Relaxed structures from a DFT study of these cases:
- B on Si's site with added H near the interface of HfO2/SiO2 on Si0.75Ge0.25(001) strained to Si
- B on Si's site near the interface of HfO2/SiO2 on Si0.75Ge0.25(001) strained to Si

They can include metastable forms and reference structures, such as a clean host or a free molecule. Learned potentials proposed many of the starting structures, and made any amorphous part.

A periodic cell (BGe22H4Hf33O130Si99, charge -1), relaxed in HSE06:
289
Lattice="10.8885 0 0 0 10.8885 0 1.0626 -0.3853 38.1647" pbc="T T T"
O 2.838 2.749 0.102
O 8.308 8.125 0.151
Si 9.472 9.258 0.228
Si 4.04 3.845 0.253
Si 1.993 7.056 0.314
Si 4.06 9.382 0.314
Si 1.592 1.733 0.355
Si 7.198 6.976 0.428
Si 7.488 1.79 0.522
Si 9.123 3.554 0.525
Si 0.238 8.127 1.528
Ge 2.819 0.046 1.579
Si 5.665 2.762 1.643
Si 8.504 0.036 1.66
Si 3.06 5.497 1.657
Ge 5.578 8.17 1.66
Ge 0.058 2.74 1.788
Ge 8.291 5.38 1.763
Si 4.285 1.365 2.973
Ge 1.548 4.202 3.02
Si 9.801 6.779 2.988
Si 1.508 9.51 3.003
Ge 7.011 9.603 3
Si 4.325 6.79 3.138
Si 9.756 1.278 3.2
Si 6.903 4.082 3.166
Si 5.603 0.031 4.403
Ge 2.92 2.728 4.386
Ge 8.393 8.146 4.376
Si 2.903 8.188 4.396
Si 8.337 2.703 4.451
Si 0.191 5.496 4.46
Si 5.639 5.461 4.548
Si 0.246 10.832 4.5
Si 1.577 1.358 5.834
Si 6.965 1.359 5.778
Si 4.245 4.094 5.816
Si 9.724 4.085 5.806
Si 1.556 6.842 5.779
Si 4.275 9.538 5.797
Si 9.729 9.508 5.802
Si 7.033 6.82 5.858
Si 2.957 0.034 7.194
Ge 8.342 -0.007 7.162
Si 0.199 2.725 7.188
Ge 5.601 2.706 7.174
Ge 2.891 5.471 7.191
Si 8.404 5.461 7.203
Ge 11.058 8.135 7.196
Si 5.645 8.187 7.197
Si 9.723 1.362 8.549
Si 4.282 1.359 8.621
Si 1.53 4.095 8.584
Ge 6.986 4.111 8.571
Si 4.304 6.808 8.572
Si 9.721 6.787 8.635
Si 6.995 9.531 8.594
Ge 1.559 9.555 8.568
Si 11.021 -0.008 9.928
Si 2.944 2.791 9.933
Si 5.68 0.021 9.975
Ge 8.345 2.685 9.977
Si 11.094 5.44 9.996
Si 5.617 5.46 9.973
Ge 2.947 8.161 9.985
Si 8.347 8.171 9.966
Si 1.54 1.384 11.143
Si 9.675 4.112 11.311
Si 6.97 6.822 11.311
Si 4.367 9.535 11.318
Si 6.981 1.348 11.443
Si 4.303 4.107 11.4
Si 1.574 6.788 11.386
Si 9.682 9.534 11.369
Ge 2.945 0.089 12.516
Ge 11.04 2.652 12.55
Ge 8.274 5.436 12.727
Si 11.073 8.166 12.702
Si 8.32 -0.042 12.817
Si 5.682 2.773 12.824
Si 3.034 5.558 12.778
Ge 5.647 8.146 12.789
Ge 1.558 4.077 13.871
Si 1.642 9.567 13.887
Si 4.281 1.325 14.065
Si 9.729 1.334 14.07
Si 9.69 6.833 14.074
Si 6.855 4.243 14.293
Si 4.389 6.798 14.341
Ge 7.009 9.493 14.359
Si 2.624 2.487 15.205
Si 10.888 5.203 15.205
Si 0.524 0.177 15.275
Si 8.635 3.015 15.288
Si 3.269 8.704 15.345
Si 5.023 10.399 15.385
B 5.874 5.819 15.557
Si 8.149 7.743 15.628
O 1.551 1.368 15.721
O 9.794 4.096 15.777
O 6.973 6.677 15.88
H 0.758 5.813 16.318
O 8.165 2.209 16.645
O 3.06 3.277 16.552
O 5.202 5.398 16.748
O 11.164 10.256 16.689
H 5.266 -0.053 16.792
O 2.455 8.652 16.821
O 8.835 8.013 17.119
Si 1.256 9.377 17.648
Si 7.88 2.731 18.139
Si 2.627 3.413 18.091
O 6.51 3.576 18.096
O 1.102 4.006 18.234
Si 5.359 4.711 18.167
O 10.056 5.917 18.184
Si 9.767 7.5 18.34
O 11.181 8.286 18.362
O 9.258 3.463 18.64
O 3.867 4.277 18.704
O 2.701 1.955 18.773
Si 10.528 4.489 18.791
O 1.941 10.298 18.802
O 7.49 1.509 19.108
O 5.944 5.626 19.397
Si 2.058 0.782 19.648
O 9.01 7.746 19.793
O 0.557 1.29 20.037
O 6.666 10.087 20.124
Si 7.535 0.558 20.39
O 10.729 4.71 20.376
O 9.123 0.252 20.614
Si 6.361 5.208 20.9
O 2.91 0.576 21.007
Si 10.389 1.036 21.199
O 7.803 4.562 21.223
Si 9.182 7.985 21.381
Hf 5.989 8.795 21.422
O 5.258 4.187 21.553
O 6.348 6.663 21.648
O 7.064 1.215 21.784
O 3.221 5.773 21.822
O 10.326 8.952 21.801
Hf 9.692 4.464 21.955
O 10.016 2.411 22.055
O 4.147 8.238 22.061
O 9.309 6.574 22.235
O 7.827 8.548 22.192
O 2.843 3.158 22.311
Si 3.875 4.383 22.326
O 1.547 7.726 22.303
O 11.055 0.29 22.48
Si 3.002 7.199 22.528
O 5.418 10.25 22.722
Hf 3.116 1.046 22.902
O 11.255 4.804 23.3
Hf 0.69 9.251 23.286
O 2.591 9.973 23.44
Hf 7.55 6.619 23.462
Hf 6.567 0.846 23.664
O 4.874 1.927 23.718
O 1.578 1.835 23.869
O 3.83 4.605 23.988
O 6.449 4.997 23.985
Hf 10.427 1.556 24.089
O 8.833 4.86 24.101
O 8.394 1.982 24.161
O 3.327 7.211 24.202
O 5.862 7.592 24.211
Hf 1.833 3.841 24.317
Hf 4.438 9.19 24.268
O 11.443 7.838 24.814
Hf 10.404 6.039 24.865
O 8.698 7.432 24.929
O 10.632 10.626 24.886
O 6.209 10.151 25.043
Hf 5.023 5.911 25.146
O 3.703 0.331 25.238
Hf 7.485 3.605 25.17
O 10.993 3.064 25.41
O 1.355 5.49 25.599
O 6.556 1.675 25.675
Hf 4.519 2.182 25.852
O 2.7 3.015 26.04
O 5.569 4.004 26.096
Hf 2.138 7.318 26.159
O 3.693 8.772 26.175
O 6.68 6.266 26.492
O 3.733 6.022 26.663
O 8.602 9.765 26.67
O 9.772 6 26.75
Hf 6.82 -0.243 26.898
Hf 8.288 7.574 26.925
Hf 10.52 10.431 26.938
O 1.452 0.774 27.018
O 1.269 9.122 27.029
O 7.971 3.75 27.069
Hf 3.014 10.467 27.065
O 9.923 1.457 27.203
Hf 0.928 2.712 27.304
O 4.68 0.905 27.509
O 6.493 8.831 27.718
Hf 6.497 4.915 28.053
O 1.923 6.897 28.22
O 9.962 7.929 28.173
O 7.25 1.139 28.333
O 10.376 3.913 28.353
Hf 8.863 2.497 28.536
O 2.23 3.782 28.473
O 4.895 3.685 28.64
Hf 3.364 5.469 28.647
O 8.016 6.167 28.701
Hf 9.948 5.859 28.892
O 5.202 6.402 29.001
O 2.764 9.709 29.034
O 10.612 10.325 29.023
Hf 0.818 8.507 29.131
Hf 5.584 1.878 29.357
O 0.91 1.867 29.523
Hf 5.758 8.337 29.546
O 7.287 3.459 29.568
O 5.394 10.486 29.811
O 3.719 1.506 30.057
O 11.05 6.933 30.266
O 9.255 1.861 30.423
Hf 2.347 2.97 30.357
O 2.877 5.104 30.532
O 7.367 8.214 30.533
Hf 10.882 0.48 30.737
Hf 3.598 10.364 30.683
O 9.535 4.633 30.917
O 0.89 9.351 31.04
O 4.408 8.482 31.057
O 5.846 2.487 31.405
Hf 7.919 3.232 31.556
O 1.937 0.835 31.761
O 1.059 3.677 31.825
Si 10.577 4.482 32.131
Si 7.707 8.403 32.098
O 3.507 3.385 32.216
O 7.068 4.914 32.248
Hf 11.154 7.858 32.303
O 9.874 0.091 32.435
O 2.392 7.207 32.419
O 9.165 7.84 32.351
O 7.463 9.946 32.484
Hf 2.51 5.18 32.617
Si 4.822 2.592 32.675
O 7.811 1.699 32.791
O 11.236 5.803 32.77
O 6.505 7.583 32.916
O 3.206 9.833 32.861
O 4.239 1.113 33.035
Si 8.408 0.241 33.089
O 4.73 5.948 33.102
Hf 4.05 7.946 33.124
Si 2.733 0.466 33.151
O 9.774 3.574 33.243
Si 6.377 5.934 33.255
O 5.418 3.299 34.016
O 11.174 8.701 34.098
O 1.912 0.774 34.467
O 2.442 5.195 34.576
O 8.261 0.057 34.71
O 7.183 5.836 34.667
Si 9.981 3.418 34.904
O 3.416 7.6 34.977
O 11.507 2.87 35.244
O 8.792 2.483 35.426
O 9.622 4.892 35.441
O 9.258 7.445 35.41
O 3.481 2.513 35.495
Si 5.105 2.772 35.547
Si 10.751 8.12 35.535
Si 1.951 1.937 35.608
Si 8.48 6.045 35.637
Si 2.442 6.438 35.606
Si 7.803 1.224 35.728
O 6.193 1.549 35.661
O 11.823 6.964 35.875
O 5.436 3.753 36.805
O 10.809 9.181 36.791
O 1.864 1.237 37.06
O 2.842 5.868 37.074
O 7.861 5.976 37.13
O 8.11 0.768 37.233
H 5.775 9.573 37.273
H 10.666 3.593 37.361
O 4.006 7.908 37.994

A periodic cell (BGe22H5Hf33O130Si99, charge -2), relaxed in r2SCAN:
290
Lattice="10.8885 0 0 0 10.8885 0 1.0626 -0.3853 38.1647" pbc="T T T"
O 2.84 2.776 0.048
O 8.315 8.141 0.092
Si 4.046 3.873 0.231
Si 9.476 9.282 0.206
Si 1.596 1.76 0.336
Si 1.997 7.072 0.307
Si 4.063 9.402 0.283
Si 7.205 6.996 0.405
Si 7.497 1.812 0.501
Si 9.136 3.581 0.491
Ge 2.825 0.068 1.55
Si 0.24 8.151 1.509
Si 8.51 0.059 1.643
Si 5.671 2.785 1.617
Si 3.069 5.518 1.645
Ge 5.588 8.198 1.627
Ge 8.301 5.405 1.736
Ge 0.067 2.77 1.766
Si 4.288 1.389 2.951
Ge 1.556 4.223 3.008
Si 9.803 6.804 2.974
Si 1.516 9.536 2.982
Ge 7.016 9.623 2.982
Si 6.912 4.107 3.141
Si 4.338 6.823 3.112
Si 9.765 1.307 3.179
Si 5.609 0.054 4.385
Ge 2.928 2.749 4.373
Si 8.342 2.728 4.435
Si 0.2 5.522 4.444
Si 2.913 8.213 4.377
Ge 8.397 8.17 4.365
Si 0.253 -0.03 4.481
Si 5.649 5.49 4.523
Si 1.582 1.381 5.821
Si 6.968 1.386 5.764
Si 4.254 4.126 5.794
Si 9.729 4.111 5.792
Si 7.036 6.843 5.847
Si 1.567 6.868 5.763
Si 9.736 9.534 5.789
Si 4.28 9.563 5.784
Ge 8.344 0.018 7.149
Si 2.961 0.059 7.186
Si 0.203 2.749 7.177
Ge 5.603 2.737 7.155
Ge 2.901 5.498 7.176
Si 8.41 5.485 7.194
Si 5.648 8.21 7.187
Ge 11.069 8.16 7.179
Si 9.724 1.385 8.541
Si 4.285 1.394 8.606
Si 1.537 4.123 8.569
Ge 6.987 4.136 8.559
Si 4.305 6.834 8.569
Si 9.731 6.817 8.62
Ge 1.566 9.575 8.561
Si 6.998 9.558 8.583
Si 11.025 0.012 9.922
Si 2.941 2.818 9.928
Si 5.666 0.045 9.957
Ge 8.342 2.707 9.967
Si 5.632 5.493 9.966
Si 11.105 5.469 9.984
Ge 2.959 8.196 9.987
Si 8.349 8.192 9.952
Si 1.537 1.405 11.148
Si 9.68 4.135 11.293
Si 6.947 6.892 11.308
Si 4.409 9.538 11.325
Si 6.978 1.359 11.426
Si 4.3 4.146 11.387
Si 1.586 6.811 11.384
Si 9.68 9.554 11.367
Ge 2.955 0.094 12.497
Ge 11.01 2.653 12.556
Ge 8.28 5.487 12.678
Si 11.079 8.19 12.704
Si 8.292 -0.044 12.822
Si 5.671 2.788 12.795
Si 3.023 5.569 12.787
Ge 5.503 8.024 12.84
Ge 1.533 4.072 13.857
Si 1.659 9.583 13.895
Si 4.277 1.339 14.054
Si 9.693 1.34 14.082
Si 9.689 6.85 14.069
Si 6.862 4.28 14.215
Ge 6.956 9.451 14.295
Si 4.069 6.544 14.746
Si 2.614 2.494 15.197
Si 10.876 5.208 15.203
Si 0.508 0.192 15.275
Si 8.598 3.059 15.268
Si 3.269 8.722 15.388
Si 5.025 10.411 15.374
B 5.89 5.769 15.567
Si 8.12 7.759 15.604
O 1.539 1.378 15.744
H 3.077 5.868 15.692
O 9.766 4.117 15.8
O 6.949 6.689 15.864
H 0.729 5.815 16.328
O 8.032 2.325 16.635
O 3.088 3.251 16.561
O 11.114 10.284 16.703
H 5.285 -0.016 16.774
O 5.42 5.184 16.797
O 2.43 8.72 16.862
O 8.798 8.005 17.123
Si 1.204 9.402 17.66
Si 2.633 3.411 18.085
Si 7.883 2.69 18.185
O 1.101 3.996 18.225
O 10.025 5.903 18.209
Si 5.388 4.637 18.259
Si 9.734 7.493 18.333
O 11.139 8.292 18.375
O 6.481 3.448 18.451
O 9.272 3.424 18.665
O 3.855 4.278 18.739
O 2.703 1.957 18.791
Si 10.528 4.473 18.784
O 1.867 10.306 18.849
O 7.649 1.345 19.043
O 5.932 5.648 19.444
Si 2.037 0.796 19.659
O 8.986 7.729 19.811
O 11.433 1.339 20.059
O 6.704 10.028 20.14
Si 7.576 0.503 20.39
O 10.751 4.692 20.379
O 9.145 0.193 20.73
Si 6.38 5.176 20.921
O 2.895 0.57 21.022
Si 10.412 1.027 21.237
O 7.83 4.537 21.243
Si 9.194 7.97 21.392
Hf 6.012 8.746 21.428
O 5.282 4.142 21.575
O 7.045 1.22 21.744
O 6.369 6.624 21.694
O 3.245 5.741 21.827
O 10.344 8.939 21.807
Hf 9.723 4.452 21.954
O 10.034 2.398 22.102
O 4.16 8.211 22.08
O 7.843 8.529 22.227
O 2.835 3.135 22.318
Si 3.89 4.345 22.331
O 9.336 6.559 22.256
O 1.555 7.688 22.314
O 11.126 0.284 22.498
Si 3.013 7.164 22.536
O 5.436 10.225 22.707
Hf 3.112 1.021 22.911
O 11.289 4.805 23.306
Hf 0.705 9.226 23.289
Hf 7.575 6.59 23.478
O 2.607 9.94 23.451
Hf 6.574 0.835 23.631
O 4.884 1.916 23.705
O 1.598 1.817 23.919
O 3.849 4.567 24
O 6.464 4.965 23.99
Hf 10.44 1.535 24.115
O 8.856 4.84 24.124
O 8.405 1.947 24.159
O 3.341 7.173 24.213
O 5.881 7.573 24.225
Hf 1.846 3.826 24.324
Hf 4.459 9.164 24.258
O 11.462 7.818 24.825
Hf 10.425 6.021 24.876
O 8.72 7.429 24.941
O 10.637 10.59 24.889
O 6.22 10.136 25.027
Hf 5.036 5.892 25.145
O 3.712 0.323 25.23
Hf 7.504 3.577 25.168
O 10.992 3.065 25.421
O 1.373 5.469 25.625
O 6.565 1.655 25.674
Hf 4.531 2.175 25.845
O 2.715 3.007 26.062
O 5.586 3.987 26.11
Hf 2.158 7.304 26.163
O 3.715 8.758 26.175
O 6.695 6.257 26.492
O 3.756 6.003 26.67
O 8.604 9.753 26.669
O 9.787 5.984 26.761
Hf 6.824 -0.249 26.881
Hf 8.297 7.566 26.927
Hf 10.524 10.403 26.939
O 1.455 0.761 27.009
O 1.284 9.109 27.026
O 7.994 3.739 27.064
Hf 3.026 10.46 27.051
O 9.922 1.434 27.185
Hf 0.943 2.703 27.306
O 4.687 0.897 27.507
O 6.481 8.824 27.704
Hf 6.508 4.9 28.05
O 1.946 6.894 28.228
O 9.974 7.936 28.169
O 7.26 1.123 28.33
O 10.388 3.898 28.354
Hf 8.876 2.479 28.527
O 2.233 3.786 28.477
O 4.897 3.679 28.643
Hf 3.383 5.461 28.653
O 8.025 6.155 28.706
Hf 9.957 5.842 28.897
O 5.224 6.39 29.005
O 2.775 9.707 29.024
O 10.618 10.322 29.028
Hf 0.834 8.498 29.131
Hf 5.592 1.868 29.351
O 0.921 1.857 29.505
Hf 5.759 8.331 29.534
O 7.298 3.45 29.556
O 5.407 10.489 29.823
O 3.721 1.5 30.046
O 11.065 6.924 30.264
O 9.274 1.863 30.424
Hf 2.353 2.963 30.353
O 2.894 5.107 30.538
O 7.378 8.206 30.51
Hf 10.896 0.478 30.737
Hf 3.601 10.357 30.677
O 9.536 4.651 30.885
O 4.402 8.467 31.041
O 0.915 9.348 31.04
O 5.845 2.493 31.39
Hf 7.925 3.23 31.546
O 1.943 0.842 31.754
O 1.049 3.672 31.809
Si 10.57 4.489 32.108
Si 7.707 8.393 32.081
O 3.498 3.37 32.221
O 7.066 4.918 32.213
O 9.166 7.827 32.339
Hf 11.16 7.857 32.298
O 9.877 0.083 32.429
O 2.387 7.201 32.41
O 7.461 9.938 32.463
Hf 2.506 5.171 32.618
Si 4.828 2.59 32.667
O 7.8 1.689 32.772
O 11.228 5.8 32.772
O 6.496 7.578 32.893
O 3.205 9.825 32.854
O 4.256 1.103 33.026
Si 8.404 0.234 33.077
Si 2.742 0.464 33.145
O 4.719 5.932 33.085
Hf 4.047 7.939 33.114
O 9.743 3.575 33.203
Si 6.37 5.925 33.234
O 5.436 3.31 33.996
O 11.182 8.719 34.078
O 1.915 0.772 34.458
O 2.438 5.186 34.574
O 7.181 5.829 34.643
O 8.253 0.055 34.697
Si 9.968 3.425 34.872
O 3.409 7.595 34.963
O 11.499 2.876 35.189
O 8.771 2.497 35.394
O 9.628 4.909 35.398
O 9.249 7.463 35.371
O 3.477 2.537 35.455
Si 5.105 2.791 35.532
Si 10.746 8.136 35.517
O 6.181 1.552 35.648
Si 1.947 1.955 35.584
Si 8.48 6.055 35.612
Si 2.432 6.436 35.603
Si 7.793 1.229 35.715
O 11.808 6.964 35.85
O 5.442 3.787 36.773
O 10.814 9.207 36.76
O 1.853 1.268 37.039
O 2.833 5.869 37.068
O 7.865 5.982 37.105
O 8.119 0.771 37.212
H 5.767 9.589 37.231
H 10.678 3.613 37.322
O 4.013 7.917 37.957

A periodic cell (BGe22H5Hf33O130Si99, charge +2), relaxed in r2SCAN:
290
Lattice="10.8885 0 0 0 10.8885 0 1.0626 -0.3853 38.1647" pbc="T T T"
O 2.856 2.743 0.131
Si 4.059 3.844 0.206
O 8.331 8.11 0.183
Si 9.49 9.251 0.184
Si 1.598 1.732 0.307
Si 2.012 7.028 0.262
Si 4.094 9.368 0.264
Si 7.22 6.953 0.385
Si 7.514 1.777 0.455
Si 9.163 3.547 0.463
Ge 2.84 0.029 1.546
Si 0.265 8.115 1.498
Si 8.523 0.032 1.637
Si 5.696 2.75 1.606
Si 3.076 5.482 1.643
Ge 5.604 8.157 1.644
Ge 8.321 5.352 1.739
Ge 0.071 2.73 1.78
Si 4.312 1.348 2.92
Si 9.828 6.758 2.939
Ge 1.572 4.181 2.987
Si 1.534 9.493 2.966
Ge 7.036 9.587 2.962
Si 6.931 4.057 3.133
Si 4.345 6.777 3.108
Si 9.773 1.264 3.178
Si 5.623 0.011 4.389
Ge 2.949 2.701 4.374
Si 8.356 2.683 4.444
Si 0.204 5.469 4.449
Ge 8.42 8.123 4.362
Si 2.921 8.171 4.381
Si 5.664 5.436 4.517
Si 0.271 10.811 4.476
Si 1.602 1.329 5.808
Si 6.989 1.33 5.758
Si 4.278 4.07 5.787
Si 9.746 4.057 5.791
Si 1.577 6.814 5.753
Si 7.058 6.785 5.824
Si 4.296 9.514 5.773
Si 9.76 9.48 5.774
Si 2.977 0.002 7.189
Ge 8.366 -0.044 7.155
Si 0.227 2.694 7.177
Ge 5.625 2.678 7.173
Ge 2.916 5.439 7.181
Si 8.428 5.434 7.199
Si 5.666 8.145 7.172
Ge 11.08 8.107 7.197
Si 9.752 1.323 8.525
Si 4.305 1.327 8.606
Si 1.561 4.061 8.564
Ge 7.012 4.082 8.554
Si 4.323 6.779 8.555
Si 9.749 6.754 8.629
Ge 1.585 9.52 8.559
Si 7.022 9.469 8.557
Si 5.697 -0.055 9.934
Si 11.042 -0.048 9.942
Si 2.962 2.757 9.935
Ge 8.376 2.646 9.97
Si 5.636 5.426 9.976
Si 11.142 5.409 9.994
Ge 2.963 8.122 10.003
Si 8.368 8.134 9.971
Si 1.563 1.349 11.143
Si 9.723 4.072 11.282
Si 6.976 6.795 11.311
Si 4.385 9.499 11.314
Si 7.026 1.237 11.366
Si 4.322 4.074 11.395
Si 1.605 6.749 11.415
Si 9.708 9.481 11.379
Ge 2.954 0.052 12.546
Ge 11.074 2.619 12.579
Si 5.677 2.605 12.704
Ge 8.341 5.424 12.698
Si 11.077 8.112 12.747
Si 8.353 -0.087 12.829
Si 3.057 5.505 12.833
Ge 5.677 8.137 12.819
Ge 1.559 4.052 13.906
Si 1.633 9.546 13.901
Si 7.08 3.901 14.036
Si 4.29 1.298 14.085
Si 9.796 1.256 14.077
Si 9.681 6.784 14.134
Si 4.316 6.902 14.364
Ge 7.02 9.495 14.378
H 6.096 4.611 14.895
Si 0.56 0.142 15.33
Si 2.643 2.488 15.264
Si 10.908 5.167 15.28
Si 8.739 2.872 15.363
Si 3.229 8.764 15.409
Si 5.045 10.411 15.443
O 1.592 1.337 15.745
Si 8.145 7.763 15.684
O 9.825 4.03 15.806
B 5.601 6.308 15.895
O 6.899 6.734 15.965
H 0.803 5.791 16.361
O 3.069 3.307 16.583
O 8.142 2.154 16.69
O 11.162 10.228 16.718
H 5.321 -0.025 16.835
O 5.019 5.691 16.944
O 2.445 8.653 16.867
O 8.84 8.037 17.134
Si 1.242 9.37 17.732
O 6.474 3.709 17.862
Si 2.596 3.404 18.142
O 10.027 5.908 18.133
Si 7.795 2.794 18.155
O 1.061 3.985 18.222
Si 5.311 4.77 18.261
Si 9.749 7.484 18.386
O 11.17 8.258 18.394
O 9.196 3.494 18.623
O 2.692 1.928 18.76
O 3.839 4.269 18.755
Si 10.489 4.494 18.815
O 1.926 10.301 18.85
O 7.282 1.665 19.166
O 5.966 5.615 19.461
Si 2.053 0.792 19.713
O 8.953 7.723 19.793
O 0.558 1.33 20.059
O 6.629 10.147 20.126
Si 7.473 0.636 20.405
O 10.711 4.753 20.374
O 9.084 0.376 20.49
O 2.919 0.586 21.046
Si 6.382 5.229 20.986
Si 10.343 1.086 21.195
O 7.824 4.566 21.232
Si 9.176 8.021 21.385
Hf 5.984 8.861 21.47
O 5.273 4.192 21.587
O 6.377 6.707 21.672
O 10.366 8.981 21.672
O 7.066 1.249 21.829
O 3.24 5.784 21.807
Hf 9.702 4.502 22.002
O 4.14 8.26 22.025
O 10 2.463 22.052
O 9.308 6.622 22.248
O 7.846 8.626 22.205
O 2.849 3.163 22.319
Si 3.877 4.395 22.348
O 1.539 7.729 22.28
O 10.949 0.298 22.478
Si 3.001 7.214 22.512
O 5.362 10.32 22.736
Hf 3.145 1.058 22.963
O 11.283 4.849 23.295
Hf 0.668 9.256 23.253
O 2.552 9.981 23.438
Hf 7.562 6.677 23.501
Hf 6.563 0.876 23.715
O 4.893 1.995 23.759
O 1.559 1.83 23.861
O 3.82 4.634 24.001
O 6.456 5.041 23.968
Hf 10.407 1.557 24.111
O 8.846 4.889 24.101
O 8.387 2.01 24.168
O 3.328 7.236 24.189
O 5.862 7.647 24.203
Hf 1.829 3.847 24.32
Hf 4.414 9.217 24.281
O 11.447 7.849 24.791
Hf 10.414 6.056 24.887
O 8.718 7.479 24.949
O 10.621 10.619 24.881
Hf 5.022 5.948 25.136
O 6.199 10.165 25.05
O 3.696 0.358 25.203
Hf 7.486 3.634 25.167
O 10.984 3.096 25.403
O 1.364 5.499 25.617
O 6.567 1.689 25.718
Hf 4.53 2.221 25.891
O 2.698 3.025 26.04
O 5.57 4.034 26.077
Hf 2.135 7.336 26.151
O 3.697 8.79 26.179
O 6.689 6.279 26.474
O 3.74 6.045 26.657
O 8.586 9.781 26.679
O 9.774 6.005 26.763
Hf 6.799 -0.242 26.917
Hf 8.28 7.599 26.942
Hf 10.504 10.435 26.931
O 1.438 0.791 27
O 1.257 9.129 27.015
O 7.979 3.765 27.062
Hf 3 10.487 27.052
O 9.908 1.469 27.176
Hf 0.917 2.729 27.295
O 4.673 0.889 27.508
O 6.485 8.811 27.711
Hf 6.49 4.921 28.041
O 1.915 6.908 28.217
O 9.95 7.947 28.183
O 7.253 1.131 28.351
O 10.372 3.918 28.357
Hf 8.858 2.5 28.524
O 2.226 3.793 28.465
O 4.888 3.653 28.589
Hf 3.35 5.482 28.631
O 8.004 6.171 28.705
Hf 9.936 5.859 28.897
O 5.2 6.384 28.998
O 2.75 9.718 29.01
O 10.604 10.341 29.021
Hf 0.813 8.517 29.12
Hf 5.582 1.878 29.349
O 0.908 1.87 29.505
Hf 5.754 8.319 29.538
O 7.277 3.468 29.557
O 5.388 10.466 29.803
O 3.717 1.499 30.057
Hf 2.347 2.966 30.34
O 11.048 6.941 30.274
O 9.256 1.878 30.427
O 2.89 5.115 30.527
O 7.368 8.192 30.524
Hf 10.883 0.492 30.727
Hf 3.586 10.35 30.66
O 9.518 4.656 30.9
O 4.387 8.457 31.044
O 0.911 9.361 31.035
O 5.844 2.487 31.394
Hf 7.914 3.233 31.535
O 1.934 0.851 31.759
O 1.048 3.687 31.802
Si 10.566 4.496 32.107
Si 7.694 8.405 32.089
O 3.495 3.38 32.219
O 7.065 4.918 32.233
Hf 11.146 7.861 32.269
O 9.87 0.084 32.428
O 2.376 7.21 32.417
O 9.155 7.85 32.377
O 7.439 9.954 32.456
Hf 2.499 5.181 32.587
Si 4.819 2.594 32.658
O 7.801 1.711 32.807
O 11.217 5.808 32.778
O 6.487 7.588 32.914
O 3.207 9.832 32.859
Si 8.396 0.241 33.06
Si 2.738 0.468 33.138
O 4.246 1.123 33.068
O 4.711 5.936 33.093
Hf 4.043 7.947 33.095
O 9.761 3.572 33.219
Si 6.359 5.935 33.232
O 5.428 3.314 34
O 11.202 8.696 34.089
O 1.917 0.769 34.466
O 2.419 5.164 34.567
O 8.258 0.041 34.692
O 7.171 5.83 34.657
Si 9.973 3.417 34.864
O 3.411 7.588 34.979
O 11.499 2.875 35.236
O 8.796 2.485 35.442
O 9.628 4.889 35.434
O 9.257 7.449 35.423
O 3.483 2.528 35.518
Si 5.108 2.78 35.51
Si 10.762 8.107 35.504
Si 1.948 1.952 35.57
Si 8.481 6.038 35.593
Si 2.434 6.42 35.57
Si 7.802 1.218 35.686
O 6.191 1.555 35.675
O 11.824 6.957 35.915
O 5.441 3.768 36.785
O 10.808 9.186 36.771
O 1.849 1.259 37.05
O 2.853 5.829 37.051
O 7.869 5.958 37.113
O 8.113 0.732 37.203
H 5.813 9.557 37.23
H 10.76 3.633 37.34
O 4.047 7.877 37.988
